Crystal	Space group	System	Functional	Lowest optical phonon at the zone centre (negative if imaginary) [cm⁻¹]
3C-silicon carbide	F-43m	biaxially strained by -1% in the (111) plane	GFN1-xTB (tight binding)	695.7
Sr₂PdO₃	Immm	biaxially strained by -1.5% in the (100) plane	MACE-MPA-0 (machine-learned potential)	-103.8
CuCoAl	Pmmm	-	PET-OMat-S (machine-learned potential)	100.7
Al₂AsSb	Pmn2₁	-	DFT-r2SCAN	66.27